DFT results

compound  symmetry  system  method  remark  result
GaP  F4̄3m  silicon on the gallium sublattice at the Ga-core Lomer dislocation, Burgers vector 1/2⟨110⟩, line along ⟨110⟩, glide plane (001), core structure: 5/7 ring, one defect per 15.4 Å of line  HSE06 on r2SCAN geometries  not checked against measurements; the crystal between the cell's cores is strongly sheared  most stable charge state (at the core, Fermi level at mid-gap) 1 e; most stable charge state (in the bulk, Fermi level at mid-gap) 1 e
Ge  Fd3̄m  Lomer edge dislocation with an Pd interstitial, Burgers vector 1/2⟨110⟩, line along ⟨110⟩, glide plane (001), core structure: 5/7 ring, one defect per 16.1 Å of line  HSE06 on r2SCAN geometries  not checked against measurements; an electronic state is unsure; the crystal between the cell's cores is strongly sheared  most stable charge state (at the core, Fermi level 12% of the way up the gap) 0.00 e; most stable charge state (in the bulk, Fermi level 12% of the way up the gap) 0.00 e
interstitial Sn in amorphous HfO₂  -  Fermi level at mid-gap  r2SCAN+rVV10 on r2SCAN geometries  not checked against measurements; a learned potential made the glass  most stable charge state 2 e
interstitial Ti in amorphous In₂O₃  -  Fermi level at mid-gap  HSE06 on r2SCAN geometries  not checked against measurements; a learned potential made the glass; the cell was lower at charge +3, which isn't counted  most stable charge state 4 e
a-SiOₓ with x = 1.75 and one extra Mo atom  -  Fermi level at mid-gap  DD-PBE0 on r2SCAN geometries  not checked against measurements; the glass is a bond-switching model; no lower charge was tried  most stable charge state 1 e
SiC  F4̄3m  Ta substituting for Si at the Si core of a 90° Shockley partial, Burgers vector 1/6⟨112⟩, line along ⟨110⟩, glide plane (111), core structure: glide set, with the double-period reconstruction, one defect per 12.3 Å of line  HSE06 on r2SCAN geometries  not checked against measurements  most stable charge state (at the core, Fermi level at mid-gap) 1 e; most stable charge state (in the bulk, Fermi level at mid-gap) 1 e; transition level above the bulk valence band (+1/0, at the core) 2.02 eV